Calculated properties

C4Ge2Si5Sn (#25), neutral silicon-site vacancy (V_Si) (site 5 of 5), 48-atom host supercell / HSEsol / electronic DOS in a window of about ±0.4 eV centered on the Fermi energy: 0.065 states/eV per atom
In3Sr5 (#69) / DFT (PBEsol) / electronic DOS in a window of about ±0.4 eV centered on the Fermi energy: 1.098 states/eV per atom
Pd5Sn7 (#107), indium on the tin site (In_Sn) (site 2 of 3), 1 in every 21 substituted / MS1 / electronic DOS in a window of about ±0.4 eV centered on the Fermi energy: 0.344 states/eV per atom
Ta2Zr (#227), neutral zirconium-site vacancy (V_Zr), 24-atom host supercell / DFT (PBEsol) / electronic DOS in a window of about ±0.4 eV centered on the Fermi energy: 1.374 states/eV per atom